Simulation summary

1. magnesium palladium oxide MgPdO2 [No. 166], (10-10)-oriented surface, thickness t = 5.3 Å: LDA density of states within about 0.2 eV of the Fermi level 0.901 states/eV per atom
2. zinc-blende ZnS, (110)-oriented surface, thickness t = 9.5 Å: PET-MAD-S 1.6 (machine-learned potential) surface energy 0.5 J/m2
3. CrKRbCsF6 [No. 216]: r2SCAN highest zone-centre vibration of the computed cell 548.7 cm⁻¹, largest spin moment on one atom 2.847 μB
4. FeAl [Pm-3m], (110) surface, 4.0 Å film: PBE net moment 1.0 μB/atom